| Formula | Space group | System | Theory | Remark | Result |
|---|---|---|---|---|---|
| SnCu2Ag | I-4m2, #119 | - | PBEsol | - | volume 15.3 Å³/atom |
| I3F | Cmc21 | - | PBEsol+D3(BJ) | - | mean electron mass 0.26 m_e |
| Sn2AlGaCo4 | Pmmm, #47 | - | HSE06 | doubtful; without LO-TO splitting | top optical phonon 292 cm-1 |
| Ba2Cs2AsSb | P4mm, #99 | pressurized to 1 GPa | HSE06 | - | calculated band gap 1.66 eV |
| CaSrNCl | R-3m, #166 | - | LDA | without LO-TO splitting | top optical phonon 505 cm-1 |
| Al2Cu2S3Te | C2, #5 | ε_biax = +1.5% in the (100) plane | r2SCAN | - | lattice constant a 11.94 Å; lattice constant b 5.559 Å; lattice constant c 5.569 Å; density 4.078 g/cm³; mean distance to the nearest neighbour 2.329 Å; shortest distance from S to its first shell of neighbours 2.281 Å |
| CdSnS2 | C2/m | +2.4% biaxial strain in the (001) plane, other dimensions held | r2SCAN | - | energy relative to the unstrained cell 11.87 meV/atom; mean in-plane stress, positive in tension 3.308 GPa |
| SrAu2GaSn | Imm2 | - | HSE06 | - | volume 23.3 Å³/atom |